LDA gives Te substituting for Se (3-fold site) in LaZr4Se8 (space group R-3m) (1 in 16) a density of states N(E) averaged over approximately EF ± 0.4 eV of 0.452 states/eV per atom.
GGA-PBEsol predicts that a neutral K-site vacancy in Br6 Ir1 K2 (space group C2/m) (36-atom cell) has a density of states N(E) averaged over approximately EF ± 0.4 eV of 0.743 states/eV per atom, a spin polarization near EF of -20.79 % and a largest on-site spin moment of 0.529 Bohr magnetons.
r²SCAN gives Mg-site Li (site 1 of 2) in Ca1 Mg6 Y1 (space group P4/mmm) (1 in 24) a density of states N(E) averaged over approximately EF ± 0.4 eV of 0.683 states/eV per atom.
LDA predicts that a neutral Sn-site vacancy (site 6 of 6) in ordered Sn₀.₃₇₅Ge₀.₅₆₂₅Si₀.₀₆₂₅ (space group Cm) (32-atom cell) (remark: doubtful: a label or description may not fit the structure that was computed) has a density of states N(E) averaged over approximately EF ± 0.4 eV of 0.227 states/eV per atom.
SG4 gives Ge1 Ni5 Pt1 Si5 (space group Pm) a density of states N(E) averaged over approximately EF ± 0.4 eV of 0.288 states/eV per atom.
r²SCAN gives Ag5 Al7 (space group Pm) a density of states N(E) averaged over approximately EF ± 0.4 eV of 0.306 states/eV per atom.
r2SCAN+D4 gives a neutral Ag vacancy (next to 2 Ag, 3 Al and 7 Zn) in Ag3Zn4Al2 (space group C2/m) (36-atom cell) a density of states N(E) averaged over approximately EF ± 0.4 eV of 0.295 states/eV per atom.
r2SCAN+SOC gives Ag1 In1 Ir1 Mg1 (space group F4̄3m) a density of states N(E) averaged over approximately EF ± 0.4 eV of 0.394 states/eV per atom.
GGA-PBEsol predicts that Al-site Zn in Al2 La1 Y1 (space group Fm3̄m) (1 in 16) has a density of states N(E) averaged over approximately EF ± 0.4 eV of 0.509 states/eV per atom.
MS2 gives Al3 Ir1 (space group P6₃/mmc) a density of states N(E) averaged over approximately EF ± 0.4 eV of 0.228 states/eV per atom.
MS-B86bl gives the neutral H interstitial in Sn1 Te4 Y5 (space group I4/m) (30-atom cell) a density of states N(E) averaged over approximately EF ± 0.4 eV of 0.437 states/eV per atom.
HSE predicts that Ca2HfPt4Ga3 (space group P-4m2) has a density of states N(E) averaged over approximately EF ± 0.4 eV of 0.410 states/eV per atom.